Calculated properties

Calculations on Ni_Al in Al₀.₄₂₈₆O₀.₄₂₈₆N₀.₁₄₂₉ glass with HSE06 hybrid DFT (remark: this method missed its lab check in oxides; a learned potential made the glass) yield a standard deviation over sites of the vertical charge transition level above the VBM, charge 0 to -1 of 0.60 eV, a standard deviation over sites of the vertical charge transition level above the VBM, charge -1 to 0 of 0.28 eV and a standard deviation over sites of the vertical charge transition level above the VBM, charge -2 to -1 of 0.77 eV.

Calculations on Eu_Si in N-Si glass (42.9 at.% Si, balance N) with HSE06 hybrid DFT (remark: this method missed its lab check in oxides; a learned potential made the glass) yield a standard deviation over sites of the vertical charge transition level above the VBM, charge 0 to -1 of 0.40 eV, a standard deviation over sites of the vertical charge transition level above the VBM, charge -1 to -2 of 0.61 eV and a standard deviation over sites of the vertical charge transition level above the VBM, charge -2 to -1 of 0.66 eV.